Calculations on Ruddlesden–Popper Sr₃Ti₂O₇ in I4/mmm, #139 ((001) plane strained biaxially by +1.6%) with GGA-PBEsol (remark: without LO-TO splitting) yield a highest-frequency Γ mode without LO–TO splitting of 698 cm-1.
Calculations on SrO2 in Cmcm (+1.5% uniaxial strain along [001]) with GW (G0W0 from HSE06) yield a theoretical band gap Eg of 5.76 eV.
With HSE, we obtain for Li₆YLuAs₄ in C2/m, #12 (ε_biax = +3% in the (100) plane, all other strains zero) a mean nearest-neighbour (NN) spacing of 2.667 angstrom, a distance from arsenic to the closest atom in its first coordination shell of 2.576 angstrom and a maximum first-shell As–neighbour separation r_max of 3.066 angstrom.
Calculations on CdGa₄P₄Se in R3m, #160 (-1% strain applied along the [0001] axis) with r²SCAN yield an energy relative to the unstrained structure of 1.049 meV per atom and a uniaxial stress σ (positive in tension) of -1.551 GPa.
With r²SCAN, we obtain for Nb₂MoRh in Fm3̄m, #225 a heat of formation of -0.23 eV per atom.
With r²SCAN, we obtain for Ca₂RhPt₃ in R3̄m, #166 (applied [11̄00]–[0001] shear of +6.75%) (remark: without LO-TO splitting) a highest-frequency Γ mode without LO–TO splitting of 249 cm-1.
Calculations on SnZrCl₆ in R3̄, #148 with r²SCAN (remark: doubtful: two programs disagree under PBEsol) yield a harmonic average of the effective mass of holes over crystal directions of 1.584 mₑ.
With GGA-PBEsol, we obtain for Cu₂InBTeSe₃ in P1, #1 a theoretical band gap Eg of 0.50 eV.